Calculated properties

At the r2SCAN+rVV10 level, Fm-3m LaSe(100) on P42/mnm IrO2(110) shows a work of separation (WoS) of 3.52 J m⁻², a d_min (film–substrate) of 2.41 Å and an interfacial contact potential of -3.83 eV.
According to r2SCAN+rVV10, cubic ZrIr3(110) on cubic Li3Sb(110) (remark: this method failed a lab check: work of separation) has a work of separation (WoS) of 2.61 J m⁻².
According to r2SCAN+rVV10, rock-salt ThSe(100) on cubic PbSe(100) (remark: this method failed a lab check: work of separation) has a work of separation (WoS) of 1.25 J m⁻².
At the r2SCAN+rVV10 level, L10 MnPt(110) on orthorhombic MoO3(100) (remark: this method failed a lab check: work of separation) shows a work of separation (WoS) of 1.37 J m⁻².